Computed values

Within r2SCAN meta-GGA, Na15SnGe8P (space group Cmcm) is found to have a calculated band gap of 0.22 eV.

Tl3CuMn2Cl8 (space group P-3m1) was studied in HSE06 hybrid DFT, where its calculated band gap equals 3.58 eV.